Computed values

According to DFT-PBEsol, the Zr_Pt defect (site 2 of 2) in D022 Pt₃V (1 in 27) has a substitutional energy of -1.13 eV.

According to mBEEF, the Te_As defect in AsCaCu (No. 194) (1 in 8) (remark: doubtful: it includes the strain energy of another functional's geometry) has a substitutional energy of 0.77 eV.

According to DFT (LDA), Ti substituting for Ru in YRuSi (P4/nmm) (1 in 8) (remark: doubtful: it includes the strain energy of another functional's geometry) has a substitutional energy of 1.02 eV.

According to r2SCAN+D3(BJ), the P_Se defect (site 1 of 2) in Se₃Y₄Zn (No. 139) (1 in 12) has a substitutional energy of 0.60 eV.

At the DFT-PBEsol level, In substituting for Zn in Cu2ZnSnS4 (Pmn21) (1 in 4) shows a substitutional energy of 1.06 eV.

According to BLYP, B substituting for Te (3-fold site) in Mo3Te4 (R-3) (1 in 16) (remark: doubtful: it includes the strain energy of another functional's geometry) has a substitutional energy of 2.17 eV.

At the DFT (LDA) level, the Zn_Ga defect in AuCu₂GaTe₄ (No. 121) (1 in 4) (remark: doubtful: it includes the strain energy of another functional's geometry) shows a substitutional energy of 0.89 eV.

At the PET-OMat-S (machine-learned potential) level, the Te_Se defect in AgRh₂Se₄ (No. 141) (1 in 16) shows a substitutional energy of 0.13 eV.

According to MACE-MPA-0 (machine-learned potential), Zn substituting for Al in rhombohedral LaAlO3 (R-3c) (1 in 14) has a substitutional energy of 5.14 eV.

According to DFT (r2SCAN), the Br_I defect (site 2 of 2) in I₃InSn (No. 63) (1 in 18) has a substitutional energy of -0.33 eV.

At the SevenNet-0 (machine-learned potential) level, the Ti_V defect (site 3 of 3) in RhTa₄V₃ (No. 123) (1 in 12) shows a substitutional energy of 0.16 eV.

According to DFT (LDA), N substituting for C (next to 3 Hf and 3 Zr) in Hf2Zr2C3 (P-1) (1 in 12) (remark: doubtful: it includes the strain energy of another functional's geometry) has a substitutional energy of -2.99 eV.

At the hybrid DFT (HSE06) level, the Cl_Se defect in As₃La₆Se₂Te (No. 2) (1 in 6) (remark: doubtful: it includes the strain energy of another functional's geometry) shows a substitutional energy of 0.82 eV.

At the PET-MAD-S 1.6 (machine-learned potential) level, Sb substituting for Se (next to 3 Hf) in HfZrSe2Te2 (P-3m1) (1 in 16) (remark: doubtful: it includes the strain energy of another functional's geometry) shows a substitutional energy of 2.46 eV.

At the PBEsol+D3 level, the Zn_Ga defect in chalcopyrite CuGaTe₂ (1 in 8) (remark: doubtful: it includes the strain energy of another functional's geometry) shows a substitutional energy of 0.46 eV.

At the rVV10 level, the Sn_W defect (next to 6 Te) in Mo₂STe₇W₂ (No. 156) (1 in 6) shows a substitutional energy of 2.52 eV.

At the DFT (r2SCAN) level, Br substituting for S (next to 3 Cd and 1 Mg) in MgCdSSe (Pm) (1 in 8) shows a substitutional energy of 1.33 eV.

At the hybrid DFT (HSE06) level, Zn substituting for Pt (4-fold site) in Pt2Si (P31m) (1 in 18) shows a substitutional energy of 1.24 eV.

According to SevenNet-l3i5 (machine-learned potential), the Be_In defect in rock-salt InSe (No. 225) (1 in 16) has a substitutional energy of 0.14 eV.

At the vdW-DF2 level, As substituting for Te (site 1 of 2) in NbW3Se6Te2 (P3m1) (1 in 6) (remark: doubtful: it includes the strain energy of another functional's geometry) shows a substitutional energy of 0.39 eV.

According to PET-OMat-S (machine-learned potential), the Se_Cl defect in ClNa (No. 71) (under +0.75% of biaxial strain in the (110) plane, 1 in 16) has a substitutional energy of 3.40 eV.

At the DFT (r2SCAN) level, Mg substituting for Zn in Ba2ZnSi3 (Fmmm) (1 in 4) shows a substitutional energy of 0.59 eV.

At the PET-OMAD-S (machine-learned potential) level, the Sb_Nb defect in C₂N₂NbZr₃ (No. 187) (1 in 4) shows a substitutional energy of 6.63 eV.

At the DFT (r2SCAN) level, In substituting for Pd in PtPd3Ga4 (R3) (1 in 12) (remark: doubtful) shows a substitutional energy of 1.77 eV.

At the r2SCAN+D3(BJ) level, the Cl_S defect in Ag₂Bi₂O₂SSe (No. 99) (1 in 4) shows a substitutional energy of 0.14 eV.

According to DFT (LDA), S substituting for Cl (next to 1 Mg and 2 Mn) in a sheet of Mg2MnCl6 (1 in 18) (remark: doubtful: it includes the strain energy of another functional's geometry) has a substitutional energy of 1.64 eV.

At the DFT-PBEsol level, the S_O defect (4-fold site) in O₈SiZr₃ (No. 121) (1 in 32) shows a substitutional energy of 4.32 eV.

At the DFT-PBEsol level, substitutional vanadium on the indium site (6-fold site) in In₃S₄ (No. 141) (1 in 12) shows a substitutional energy of -1.15 eV.

According to PET-OMAD-S (machine-learned potential), the Sn_Mg defect in La₂MgY (No. 12) (1 in 8) has a substitutional energy of -2.02 eV.

At the r2SCAN+rVV10+SOC level, the In_Mg defect in CuGaLaMg (No. 216) (1 in 8) shows a substitutional energy of -0.27 eV.

At the MACE-MPA-0 (machine-learned potential) level, the Al_Si defect in Hg₂SiTe₄ (No. 82) (1 in 5) shows a substitutional energy of -0.99 eV.

At the DFT (r2SCAN) level, the S_As defect (site 4 of 7) in Al₃As₇Ga₄ (No. 44) (1 in 14) shows a substitutional energy of 0.67 eV.